Simulation summary

charge-compensated Mg-doped tetragonal Hf0.5Zr0.5O2 (P42/nmc) with Mg on 3.12% of cation sites and vacancies on 1.56% of O sites, on a (001) polar-phase template at +1% epitaxial strain, in its own energetically favored orientation, one Zr16Hf15MgO63 quasirandom configuration by DFT-LDA (remark: the same calculation in r2SCAN+rVV10 missed its lab check; the tetragonal cell is distorted, and is tetragonal only on average) → energy difference from the polar Pca2_1 film, E − E_film(Pca2_1) 40.1 meV per formula unit
reaction [CH3][N]1[SiH2]2[N]([CH3])[C]12[CH3]* → cyclo[C(CH3)(NCH3)N(CH3)SiH2]* on Ni/Si-terminated NiSi(010) (axes b < a < c) by rev-vdW-DF2 (remark: not checked against measurements; a bond is so stretched that an adsorbate may be little more than its pieces) → reaction energy for separately adsorbed reactants and products 0.55 eV
gaseous TaF4(OSiMe3), name: tetrafluoro(trimethylsiloxo)tantalum by G0W0@ωB97X-D3(BJ)//ωB97X-D3(BJ) (remark: not checked against measurements) → binding energy of occupied level 7, counted from the highest, with levels of like energy grouped 14.7 eV, binding energy of occupied level 8, counted from the highest, with levels of like energy grouped 14.7 eV, binding energy of occupied level 9, counted from the highest, with levels of like energy grouped 14.9 eV, binding energy of occupied level 10, counted from the highest, with levels of like energy grouped 15.1 eV, binding energy of occupied level 11, counted from the highest, with levels of like energy grouped 15.3 eV, binding energy of occupied level 12, counted from the highest, with levels of like energy grouped 15.3 eV
GaN in P63mc, recoiling Ga atom, wurtzite structure, bonded to 4 N, 192-atom cell at 0 K, kicked along [0.78 0.11 -0.89 -1], 52° from pointing at a bonded neighbour, on a line that passes 1.1 Å from the Ga atom 4.4 Å ahead, one trajectory after a recoil of 29.7 eV by r2SCAN molecular dynamics → potential energy relative to the perfect crystal at 58.24 fs 18.40 eV, potential energy relative to the perfect crystal at 86.42 fs 22.84 eV, potential energy relative to the perfect crystal at 131.15 fs 21.90 eV, potential energy relative to the perfect crystal at 193.09 fs 18.90 eV, potential energy relative to the perfect crystal at 288.91 fs 17.77 eV, potential energy relative to the perfect crystal at 436.28 fs 17.55 eV
clean anatase-TiO2(101) slab, surface Ti atom (bonded to 5 O, and to N of the adsorbate; 0.8 Å below the adsorbate-free surface's top heavy atom) beside intact adsorbed aniline, at a coverage of 0.86/nm² by PBEsol ΔSCF on r2SCAN+rVV10 geometries (remark: less sure, as electrons probably drifted into a level that the hole pulls down; less sure for a transition metal in a compound) → ΔBE(Ti 2p3/2) vs. the substrate peak -0.13 eV
reaction Sc(acac)3* → Sc(CH3C(O)CHC(CH2)O)(acac)2* + H* on Al/Sc-terminated Al3Sc(111) precovered with 2.5 CH3CH(CH2)CH3 per nm², 2.03 nm² cell, acac: acetylacetonate by RPBE//rev-vdW-DF2 (remark: the reactant is unbound in this method, so this means little) → energy barrier for the surface reaction from the adsorbed initial state 1.10 eV
amorphous oxide with a metal composition of In:Ga:Zn = 3:1:1, O atom (bonded to 3 In and 1 Ga at 1.88 to 2.29 Å), sample 6, generated by quenching, no defect introduced by LAK on r2SCAN geometries (remark: such values missed their lab check; a learned potential made the glass) → oxygen-17 quadrupolar coupling C_Q -2.34 MHz
free-standing ZrO2 slab (parent phase: monoclinic P21/c, orientation: (001), cation layers: 6), 2×1 cell, bare, 1 Y_Zr + 1 H_i per 54 Å² cell, dopants in the outermost cation layer by one-shot HSE06 on r2SCAN+rVV10 orbitals and geometries (remark: the same calculation in r2SCAN+rVV10 missed its lab check) → Y segregation energy relative to the slab centre (negative if favourable) -1.514 eV per Y
the reaction Ru(PhEt)* → Ru(cyclo[C(CH2CH2)CHCHCHCHCH])* + H* on Ru(10-15) precovered with 13.3 O per nm², 1.35 nm² cell, PhEt: ethylbenzene by r2SCAN+rVV10//rev-vdW-DF2 (remark: this method puts whole depositions too far uphill; the layer rearranges into a higher form than its reference, and a lower one may exist; the search may have missed a lower arrangement of the layer) → reaction energy for separately adsorbed reactants and products 1.47 eV
gaseous ZrMe2, name: dimethylzirconium by binary-encounter-Bethe (BEB) theory on G0W0 levels//ωB97X-D3(BJ) (remark: not checked against measurements; a ground state's spin is unsure) → total electron impact ionisation cross-section at 8 eV 0.639 Å², total electron impact ionisation cross-section at 10 eV 1.61 Å², total electron impact ionisation cross-section at 12 eV 2.88 Å², total electron impact ionisation cross-section at 15 eV 4.84 Å², total electron impact ionisation cross-section at 20 eV 7.87 Å², total electron impact ionisation cross-section at 30 eV 11.4 Å²
Ga_Si near the Si3N4/Al0.25Ga0.75N polar-face interfaces, 2.8 Å into the amorphous Si3N4 from interface 2, the N face, (000-1), of Al0.25Ga0.75N against Si3N4, at a site bonded to 4 N by hybrid DFT (HSE06) (remark: one site in one model) → integrated spin density in charge state 0 1 μB, shortest interatomic distance from the Ga atom to a bonded neighbour, N, charge state 0 1.854 Å, IAO charge of the Ga atom, charge state 0 0.94 e, maximum on-site spin moment from Hirshfeld partitioning, on N, charge state 0 0.49 μB
Ta in Im-3m, Li_i diffusion by RPBE on r2SCAN geometries (remark: the same calculation in r2SCAN missed its lab check) → highest saddle-point energy relative to the substitutional solute 2.45 eV
wurtzite BeO in P63mc, B on Be's site next to Li on Be's site, in its lowest form at each charge by DD-r2SCAN (remark: not checked against measurements) → relaxation volume in charge state +1 with the Fermi level at the valence band maximum 2.9 Å^3, V_rel (q = +1, E_F = CBM) 11.1 Å^3, strain derivative of the defect formation energy, dE_f/dε, for biaxial tension in the (001) plane, q = +1, E_F at the VBM -24 meV/%, dE_f/dε for uniaxial stress ∥ [100] (ε > 0 in tension, q = +1, E_F = E_VBM, min. over orientations) -22 meV/%, max. dE_f/dε over orientations (uniaxial stress ∥ [100], tensile ε > 0, q = +1, E_F = E_VBM) 13 meV/%
wet-etch step in which H3PO4 in water breaks the Si-O bond of the SiO2 cluster model SiF3-OSi(OH)3, explicit solvation by 4 further H2O, 1 mol dm⁻³ etchant, by an associative mechanism by ωB97M-V/C-PCM//B3LYP-D4 (remark: this method missed its lab check; in ωB97M-V/SMD it lies below a neighboring minimum, so is no barrier from that side) → Gibbs free energy of the fourth transition state (H transfer) relative to the separated reactants at 25 °C 44.6 kJ/mol
2H-MoTe2, Mg replacing Mo by DD-RSH-CAM (remark: this charge state isn't settled) → closest magnesium–tellurium distance, charge state 0 2.79 Å, magnesium displacement from the lattice site in the 0 charge state 0.30 Å, closest magnesium–tellurium distance, charge state -1 2.81 Å, magnesium displacement from the lattice site in the -1 charge state 0.09 Å, closest magnesium–tellurium distance, charge state -2 2.81 Å, magnesium displacement from the lattice site in the -2 charge state 0.07 Å
bixbyite In2O3, N replacing O, overall spin moment 2 μB when the defect charge is +3, 1 μB when it is +2 by HSE06 + one-dimensional multiphonon theory (remark: from an extrapolated curve; such values missed their lab check badly, and real capture can be far faster) → electron capture cross section by direct multiphonon emission at 300 K for the defect in charge state +3 1.5e-14 cm², electron capture cross section by direct multiphonon emission at 150 K for the defect in charge state +3 3.8e-14 cm², electron capture cross section by direct multiphonon emission at 450 K for the defect in charge state +3 8.7e-15 cm², direct multiphonon electron capture coefficient at 300 K for the defect in charge state +3 3.8e-07 cm³/s, activation energy of the electron capture cross-section near 300 K, charge state +3 -0.04 eV
SrF2 in Fm-3m, fluorite-type structure, in tension along [110], other stresses relaxed by DFT (PBEsol) (remark: past the first instability in r2SCAN) → true stress at 30% tensile strain 10.5 GPa
bare Al(111), ordered monolayer of the carboxylic acid C9H18O2 (R-COOH → RCOO* + ½ H2, R = octyl), 4.15 molecules per nm², 2 per cell by r2SCAN+rVV10 on rev-vdW-DF2 geometries (remark: this kind of calculation missed its lab check; such changes were mostly too negative; a thicker slab binds a little more weakly) → ΔΦ -1.79 eV
S-for-Si substitution at the (114)[1-10] symmetric tilt grain boundary in MoSi2 with the C11b structure, Si substitutional site, 0.2 Å off the boundary plane, 1 solute/0.81 nm² by DFT (r2SCAN) (remark: not checked against measurements) → impurity segregation energy with respect to a substitutional lattice site in bulk MoSi2 (negative if bound) -0.85 eV
layered Ruddlesden-Popper perovskite Ba4Ti3O10, biaxially strained (001) film (-2%), Fmm2 phase by r2SCAN+rVV10 (remark: not checked against measurements) → O character of the VBM 0.99, titanium character of the conduction-band-edge states 0.96
product complex of the gas-phase ligand exchange YCp3 + AlCl3 → YCp2Cl + AlCpCl2, spin-zero state by PW6B95-D3(BJ)//ωB97X-D3(BJ) (remark: not checked against measurements) → relative enthalpy at 298 K (vs. separated reactants) -142.9 kJ/mol
acid hydrolysis of the Ge–Si bond in the SiGe cluster model Ge(SiH3)3-SiH3 by aqueous H3O⁺, dissociative route in 1 M etchant with 3 extra explicit solvent waters by ωB97M-V/SMD//B3LYP-D4 (remark: this method missed its lab check; ωB97M-V's barriers for Ge and SiGe are far above those from measured etch rates) → Gibbs free energy barrier at 25 °C (largest rise from the reactants or any preceding minimum) 211.8 kJ/mol, decadic logarithm of the Eyring–Polanyi rate per bond in s⁻¹ at 25 °C with etchant at 1 mol dm⁻³ -24.3, log_10 of the per-bond second-order Eyring rate constant (M⁻¹ s⁻¹) at 25 °C in the dilute limit -24.3
missing C atom near the SiO2/4H-SiC(11-20) interface, in 4H-SiC, d = 6.9 Å from interface 1, site CN = 4 (Si) by HISS (remark: one site in one model; shallow levels aren't counted) → stable charge state in the p-type limit (E_F at the top of the 4H-SiC valence band) 2 e, q(E_F = E_C), 4H-SiC -2 e
amorphous SiO2 with 4.1 × 10¹⁴ OH groups/cm², reaction O-H* + O-SiMe(OMe)2* → (O)2SiMe(OMe)* + MeOH (later ligand exchange; following O-H* + SiMe(OMe)3 → O-SiMe(OMe)2* + MeOH; the grafted Si is bonded to one O of the surface), periodic cell with a 1.45 nm² cross section by RPBE//r2SCAN+rVV10 (remark: r2SCAN+rVV10 missed its lab check on barriers; one patch of a glass that a learned potential made) → activation energy 1.51 eV, backward activation energy from the adsorbed product complex 1.32 eV
Pd2Si in P-62m, vacancy-mediated W diffusion, occupying the Pd lattice site, associated with a missing Pd atom by DFT (r2SCAN) (remark: this method missed its lab check) → Q at fixed vacancy concentration 1.39 eV
amorphous oxide with a metal composition of In:Ga:Zn = 5:1:6, H atom (neighbours Zn at 1.72 Å (which has 3 O), Zn at 1.79 Å (3 O); nearest O at 2.59 and 2.70 Å) at an O vacancy holding one H (charge 0; as H on metal; the missing O was bonded to 1 In, 1 Ga and 2 Zn; nearest metals Ga at 1.6 Å, In at 2.0 Å, Zn at 2.6 Å, Zn at 2.7 Å and Zn at 2.7 Å) by LAK on r2SCAN geometries (remark: a learned potential made the glass; it may ionize in a larger cell; this form is never the stable one in HSE06) → N_s↑ − N_s↓ in the atom's PAW sphere 0.026 electrons
polar Pca2₁ HfO2 containing Gd on 6.25% of cation sites together with compensating O-site vacancies on 1.56% of O sites, (111) thin film, in-plane biaxial strain +1%, one Hf30Gd2O63 quasirandom supercell, homogeneous ferroelectric switching along the Pbcm path in which O²⁻ penetrates the cation planes by DFT (PBEsol) (remark: not checked against measurements) → ferroelectric switching barrier 165.0 meV per formula unit, energy of the polarization-reversed state with respect to the starting state, for a fixed dopant arrangement 0.5 meV per formula unit, spontaneous polarisation along c, taken as half the switched charge 68.1 μC/cm²
Pd adatom at a close-packed V(110) step by transition-state theory on RPBE with PBEsol's prefactor (remark: the same calculation in r2SCAN+rVV10 missed its lab check on barriers; the program warned about an electronic state) → rate constant k(25 °C) per path for terrace hops 4.4e+06 s⁻¹, rate constant k(100 °C) per path for terrace hops 5.9e+07 s⁻¹, rate constant k(250 °C) per path for terrace hops 1.1e+09 s⁻¹, rate constant k(400 °C) per path for terrace hops 5.7e+09 s⁻¹
α-SnO in P4/nmm, In on Sn's site next to N on O's site, charge -1, Cs symmetry by DFT (r2SCAN) → mean N–Sn distance (defect N to 3 Sn neighbours) 2.151 Å, net μ_spin 1 μB
gaseous Co(CO)2(NO)(py), name: dicarbonyl(nitrosyl)(pyridine)cobalt by PBE0-D3(BJ)//ωB97X-D3(BJ) (remark: not checked against measurements) → IP_vert 7.06 eV, first adiabatic ionization energy 6.60 eV, vertical electron affinity 0.25 eV, EA_ad (anion is a loosely bound fragment complex) 1.01 eV, E(neutral) − E(anion) at the optimised anion geometry (weakly bound fragments) 2.41 eV
surface-hydroxylated m-HfO2(-111) (2.3 OH_t and 2.3 OH_br per nm²), F atom (bonded to Ta; accepting an H bond from O; one of 3 alike) of intact adsorbed TaF5, at a coverage of 0.76/nm² by PBEsol ΔSCF on r2SCAN+rVV10 geometries (remark: not checked against measurements; partly dissociated, with a bond stretched by over 18%; a bond of the surface opens) → E_B(F 1s) minus mean E_B of the 5 F bonded to Ta in gaseous TaF5 -2.98 eV
F_i in a melt-quenched a-InGaZnO4 model, dT/dt = -3 K/ps during the quench, site where the defect resides as a fluoride anion in charge state -1, F coordinated by Ga (2.00 Å), Zn (2.13 Å) and In (2.30 Å), Fermi level at the conduction band minimum, relative to ½F2 by HSE06 (relaxed in HSE06) (remark: a learned potential made the glass; not checked against measurements; one site in one model; includes a lasting rearrangement of the glass) → formation energy at charge -1 -3.37 eV